Sc<sub>3</sub>Sb<sub>2</sub>Te (space group P6<sub>3</sub>/mmc, #194)
functional: r2SCAN+rVV10
single-crystal elastic constant C11: 118 GPa
single-crystal elastic constant C12: 45.4 GPa
single-crystal elastic constant C13: 51.3 GPa
single-crystal elastic constant C33: 113 GPa
single-crystal elastic constant C44: 59.5 GPa

DyCu2Si2 (space group I4/mmm)
functional: r2SCAN
bare intraband plasma frequency ħω_p: 5.11 eV
lowest plasmon excitation energy: 16.90 eV
plasmonic FOM (−Re ε/Im ε) at 633 nm: 0.02
solar absorptance α<sub>s</sub> (opaque): 46 %
visible light transmittance of a 10 nm film: 29 %
width of the hyperbolic frequency range: 0.00 eV

Cd(SH)I (space group Pmn2<sub>1</sub>, #31)
functional: HSE06
calculated electronic band gap: 2.32 eV

Cs<sub>2</sub>PaI<sub>5</sub>Br (space group I4mm, #107)
functional: r2SCAN+rVV10 shifted to the HSE06 gap
ordinary-ray index of refraction at a wavelength of 589 nm: 1.90
index of refraction for c-polarized light (589 nm): 1.88

SbPO<sub>2</sub>Cl<sub>6</sub> (space group P2<sub>1</sub>/c, #14)
functional: r2SCAN
r2SCAN-calculated gap in the absence of spin-orbit effects: 2.83 eV

Ba4AuBi2As2 (space group C2/m)
functional: r2SCAN+rVV10
reflectance (λ = 450 nm): 43 %
reflectance (λ = 550 nm): 40 %
reflectance (λ = 633 nm): 39 %
reflectance (λ = 650 nm): 39 %

Ba2AlGe (space group Amm2)
functional: r2SCAN
wavelength at the reflectance minimum: 630 nm
reflectivity at the dip wavelength: 40 %

Mg<sub>2</sub>NiSi<sub>2</sub> (space group C2/m, #12)
functional: r2SCAN
nickel 3d occupation number per atom: 9.0
occupied Ni 3d band center relative to the Fermi level: -2.58 eV
silicon 3p occupation number per atom: 3.6
occupied Si 3p band center relative to the Fermi level: -3.61 eV

NpSe<sub>2</sub>I<sub>12</sub> (space group R-3m, #166)
functional: r2SCAN+rVV10
V<sub>zz</sub>(Se): -19.5 ×10²¹ V/m²
Se-site field-gradient asymmetry parameter: 0.00

Ag<sub>2</sub>HgGeTe<sub>4</sub> (space group I-42m, #121)
functional: r2SCAN+rVV10
average volume of silver atoms by Bader partitioning: 25.0 Å^3
average volume of mercury atoms by Bader partitioning: 30.0 Å^3
average volume of germanium atoms by Bader partitioning: 21.1 Å^3
average volume of tellurium atoms by Bader partitioning: 38.0 Å^3

Ca<sub>3</sub>Al<sub>2</sub>Sn<sub>2</sub> (space group Immm, #71)
functional: r2SCAN
worst-axis resistivity scaling figure of merit ρ<sub>0</sub> × λ: 214 ×10⁻¹⁶ Ω m²

Ca<sub>3</sub>GaP<sub>3</sub> (space group Pnma, #62)
functional: HSE06
calculated electronic band gap: 1.29 eV